B2GP-PLYP-D3(BJ)//ωB97X-D3(BJ) predicts that the gas-phase dissociative electron attachment e⁻ + PdOBr → PdO⁻ + Br (remark: not checked against measurements; spin-contaminated) has a thermochemical threshold at 0 K of 1.25 eV.
r2SCAN-D4/SMD//B3LYP-D4 with no outer waters gives the aqueous conversion of [Ge(H3SiO4)(OH)3] (tetrahedral, singlet, ligand bound by 1 O, protonated at O ×3) to [Ge(H3SiO4)(OH)3(H2O)] (trigonal bipyramidal, singlet, ligand bound by 1 O, protonated at O ×3) (balanced by liquid water; ligand, in any protonation state: silicate) (remark: not checked against measurements) a standard free energy change ΔG° at 25 °C of 15.9 kJ/mol.
r2SCAN+rVV10 gives a 2-atom Ir cluster on α-cristobalite SiO2(101) with 4.9 NH2 per nm² (lowest flat-lying form) (remark: may include a change of the surface itself; the surface is metastable, as it has a lower form) a smallest Ir-Ir separation within the cluster of 2.32 angstrom, a shortest interatomic distance to N in the surface of 2.13 angstrom, a Q_Bader of the cluster of -0.31 e, a sum of the Hirshfeld spin moments of the cluster atoms of 1.9 μB and a cluster adhesion energy referenced to the unrelaxed gas-phase cluster in its supported shape (positive means bound) of 2.90 eV.
RPBE//rev-vdW-DF2 predicts that the reaction Ru(dmbd)* → Ru(CH3C(CH)C(CH2)CH3)* + H* on Ru(10-15) (dmbd: 2,3-dimethylbutadiene) (remark: this method puts whole depositions too far uphill) has a reaction energy with each species adsorbed separately of -0.12 eV.
PBEsol ΔSCF on r2SCAN geometries predicts that interstitial carbon in wurtzite AlN in P63mc (charge -2, atom: N with 1 C at 1.54 Å and 3 Al at 1.76 to 1.90 Å, 1.5 Å from the defect) (remark: such values missed their lab check) has a N 1s core-level shift relative to the perfect crystal of -2.05 eV.
DFT (PBEsol) gives the close-packed step with a triangular microfacet (type B) between (111) terraces of NiSi2 (fluorite structure, unreconstructed, terrace ending in a whole Si-Ni-Si layer, one layer high, from the vicinal (110) surface with terraces 4.4 Å wide, second lowest-energy edge termination in PBEsol at midway chemical potentials, whose least coordinated atom is Ni with 4 neighbours, with 1 fewer Si atom per period than the crystal and its terraces would have, for the Ni atom with 7 neighbours within 2.80 Å) a displacement u⊥ from the bulk lattice site (normal to the vicinal plane, positive outwards) of -0.05 angstrom, an average bond length change relative to bulk of -1.1 % and an occupied d-band center relative to the Fermi level of -3.22 eV.
r2SCAN meta-GGA predicts that a Ga atom (bonded to 4 O; 3.97 Å from the defect) at interstitial H (charge +1; as a hydroxyl; nearest metals Zn at 2.5 Å, Ga at 2.5 Å, In at 2.6 Å, Zn at 2.6 Å and In at 2.9 Å) in InGaZnO4 in the amorphous phase (remark: such values missed their lab check; a learned potential made the glass; includes a lasting rearrangement of the glass) has a quadrupole interaction constant C_Q of the ⁷¹Ga nucleus of -18.6 MHz and an electric-field-gradient (EFG) asymmetry η of 0.52.
DFT (PBEsol) predicts that polar orthorhombic (Pca21) ZrO2 with Mg on 3.12% of the cation sites and compensating vacancies on 1.56% of the O sites ((111) film at -1% biaxial strain, one quasi-random Zr31MgO63 cell, single domain, axis 1 the long one and 3 along the polarization as counted from fluorite) (remark: not checked against measurements) has an e33 of -1.61 C m⁻², an e31 of -1.21 C m⁻², an e32 of -1.76 C m⁻², an e15 of -0.21 C m⁻² and an e24 of 0.75 C m⁻².
r2SCAN+rVV10 predicts that a free-standing (100) film of 2 cation layers cut from rutile (P42/mnm) TiO2 (bare) (remark: not checked against measurements; the film left that phase as it relaxed, and what it became depends on the search) has a surface excess energy per unit area relative to the parent crystal, averaged over both sides of 1.024 J/m² and an abs(E_vac(top face) − E_vac(bottom face)) of 0.00 eV.
RPBE on rescaled r2SCAN geometries predicts that a free-standing 1.18 nm thick (001) film of NbAs in I41md (8 atomic layers, unlike faces with the top one Nb-terminated, with 8.3 F atoms/nm² adsorbed in an ordered layer on the top face, 300 K, current along the more conductive in-plane <100> axis) (remark: not checked against measurements) has a ballistic electrical conductance per unit transverse length of 7.62 G₀/nm, a ballistic electrical conductance divided by cross-section area of 0.497 ×10¹⁵ S/m², a conductance per unit cross section relative to bulk in the ballistic limit of 9.29, a relative conductivity σ/σ_bulk (constant-τ approximation, same τ for both) of 7.68 and a ballistic conductance ratio G/G_clean (same crystallographic direction) of 1.60.
r2SCAN+rVV10//rev-vdW-DF2 gives the reaction CH* → C* + H* on Si-terminated C54-TiSi2(111) (remark: not checked against measurements; the surface itself rearranges) a reaction energy with each species adsorbed separately of 0.21 eV.
optB88-vdW//r2SCAN+rVV10 predicts that the reaction OH* + aniline → NHPh* + H2O on a-WO3 surface (4.1 OH nm⁻²) representing the native oxide of tungsten (1.46 nm² periodic slab model) (remark: r2SCAN+rVV10 missed its lab check on barriers; from a constrained structure, not a true saddle; one patch of a glass that a learned potential made) has a barrier height measured from the adsorbed state of 1.77 eV and an apparent activation energy relative to the separated reactants of 0.58 eV.